According to hybrid DFT (HSE06), the ($\mathrm{Ga_{Hf}}$ + $\mathrm{C_{O}}$) complex in ordered Hf$_{0.5}$Zr$_{0.5}$O$_{2}$ (No. 7) (polar orthorhombic phase, Hf and Zr in alternate (001) planes, charge 0, spin 1/2, on the O site with 2 Hf and 1 Zr at a mean 2.11 Å, about C1 symmetry, nucleus: Zr with 7 O at 2.08 to 2.24 Å, 3.1 Å from the atom with the most spin) (remark: this charge is never the stable one; the isotropic part is numerically unsure by about 3 MHz; the isotropic part lacks core polarization) has a smallest-magnitude principal value of the ⁹¹Zr hyperfine tensor of -13.1 MHz, a ⁹¹Zr principal hyperfine coupling constant of intermediate magnitude of -13.5 MHz and a ⁹¹Zr hyperfine interaction tensor eigenvalue of greatest magnitude of -18.6 MHz. At the hybrid DFT (HSE06) level, $\mathrm{Ir_{Zr}}$ in monoclinic zirconia (charge +1, spin 1, about C1 symmetry, nucleus: Zr with 7 O at 2.04 to 2.27 Å, 3.21 Å from the atom with the most spin) (remark: hardly checked against measurements for such a metal; the ground state is unsure; the isotropic part is numerically unsure by about 3 MHz; the isotropic part lacks core polarization) shows a smallest-magnitude principal value of the ⁹¹Zr hyperfine tensor of -8.81 MHz, a ⁹¹Zr principal hyperfine coupling constant of intermediate magnitude of -9.34 MHz and a ⁹¹Zr hyperfine interaction tensor eigenvalue of greatest magnitude of -13.4 MHz.